With DD-PBE0, we obtain for missing oxygen atom in amorphous In-Ga oxide with an In-to-Ga atomic ratio of 3:1 (remark: a learned potential made the glass; not checked against measurements; some of its traps are shallow in r2SCAN, and may ionise in a larger cell) a standard deviation over samples of the +2/0 transition level, between each charge's most stable site of 0.12 eV.